Q: What does r2SCAN+rVV10 give for orthorhombic SiP2 (Pnma) (at 300 K)?
A: The lattice thermal conductivity along the a axis is 16 W/mK, the κ_ph ∥ b is 99 W/mK and the lattice part of the thermal conductivity along c is 3.5 W/mK.

Q: What does DFT-r2SCAN give for HgBeS2 (mercury beryllium sulfide) (Cm, #8) (remark: without LO-TO splitting)?
A: The highest Γ-point phonon frequency is 547 cm-1.